Computed values

PBEsol predicts that Ru2Ni3Ag [P4/mmm] (on the lattice of Fe2Ni3Ag) (remark: without LO-TO splitting) has an ω_max(Γ) of 298 cm⁻¹. PBEsol gives orthorhombic HfTaSi [Fmmm] (remark: without LO-TO splitting) an ω_max(Γ) of 399 cm⁻¹. PBEsol predicts that tetragonal Zn2MgMo [P4/mmm] (remark: without LO-TO splitting) has an ω_max(Γ) of 246 cm⁻¹. PBEsol gives orthorhombic lanthanum aluminate [Imma] (remark: without LO-TO splitting) an ω_max(Γ) of 755 cm⁻¹.